Q: What does r²SCAN give for Na substituting for Mg in Mg2ZrO4 (I41/amd) (1 in 8)?
A: The total magnetization of the cell is 1 Bohr magnetons and the maximum atom-resolved spin moment is 0.148 Bohr magnetons.

Task: estimate the HSE12s result for a sheet of Pt4S3Se5 (Pm) (1 layer) (remark: doubtful).
Answer: VBM depth below vacuum 6.31 eV

Task: estimate the r²SCAN result for rhombohedral YTi₂Ni₉ (R3̄m).
Answer: formation energy -0.33 eV per atom

Task: estimate the B3LYP result for N-site S (S_N) in tetragonal Ba₃NiN₂O (P4/mmm) (1 in 8) (remark: doubtful: the cells may be in different spin or electronic states, so their differences needn't come from the stated change).
Answer: theoretical widest DOS gap near the Fermi level EF 1.222 eV, theoretical HOMO-LUMO gap 0.000 eV and total magnetization of the cell 5 Bohr magnetons

Q: What does GGA-PBEsol give for orthorhombic Pb₄CdS₅ (010) (Immm) (11.7 Å film)?
A: The VBM depth below vacuum is 4.27 eV.

Q: What does HISS+SOC give for a freestanding sheet of Sn₄TeS₇ (remark: doubtful)?
A: The VBM depth below vacuum is 6.92 eV.

Task: estimate the HSE06 result for the (0001) surface of Cu2Sn3 (R-3c) (5.2 Å film) (remark: doubtful: it includes the strain energy of another functional's geometry).
Answer: E_surf 0.66 J/m^2

Task: estimate the HISS result for alpha-Mg₂C₃ (001) (5.6 Å film).
Answer: theoretical electronic band gap 1.65 eV

Task: estimate the BEEF-vdW result for Zn-site Mg (Mg_Zn) in cubic TiFe₄Zn (F4̄3m) (1 in 4) (remark: doubtful: it includes the strain energy of another functional's geometry).
Answer: substitution energy E_sub 0.12 eV

Q: What does mTASK give for hexagonal MgZrAl (P6̄2m)?
A: The density of states within about 0.2 eV of the Fermi energy is 0.437 states/eV per atom.

Q: What does HSE06 give for monoclinic LaInZnTe₃ (P2₁/m) (remark: doubtful: it includes the strain energy of another functional's geometry)?
A: The formation energy is -0.97 eV per atom.

Q: What does HSE06 give for NaAgF6 (R-3)?
A: The theoretical widest DOS gap near the Fermi level EF is 3.544 eV and the theoretical HOMO-LUMO gap is 3.544 eV.

Q: What does r²SCAN give for the (0001) surface of MgAg4Al2 (R-3m) (6.9 Å film)?
A: The average nearest-neighbor distance is 2.611 Å, the height difference between the highest and lowest nuclei in the film is 5.165 Å and the minimum atomic pair distance r_min is 2.583 Å.

Task: estimate the r²SCAN result for a neutral V-on-Hf antisite (next to 12 Fe, 1 Hf and 3 V) in Hf3VFe8 (R3m) (36-atom cell) (remark: doubtful).
Answer: mean outward relaxation of the nearest neighbours around the defect -0.042 Å and max. displacement of host atoms 0.152 Å

Task: estimate the r²SCAN result for Mo-site Nb (Nb_Mo) in tetragonal VMoO₅ (P4/n) (1 in 4) (remark: doubtful).
Answer: substitution energy E_sub -1.95 eV

Task: estimate the LDA result for P-site Ge (Ge_P) in triclinic Ag₂HPS₄ (P1) (1 in 4) (remark: doubtful: it includes the strain energy of another functional's geometry).
Answer: substitution energy E_sub 0.38 eV